Calculated properties

crystal & case & functional & remark & bond distance R(Ru–H) [Å] & minimum Ru–Ru bond length [Å] & longest Ru-Ru bond distance [Å] & Ru–Ru(adsorbate) bond length [Å] \\
\hline
bare Ru(0001) & surface Ru atom (bonded to H and 9 Ru, and to Ru of the adsorbate; level with the adsorbate-free surface's top heavy atom) beside reacted Ru(EtCp)2 (rearranged), coverage 0.99 per nm² & r2SCAN+rVV10 & other products may be lower & 1.82 & 2.58 & 2.74 & 2.86 \\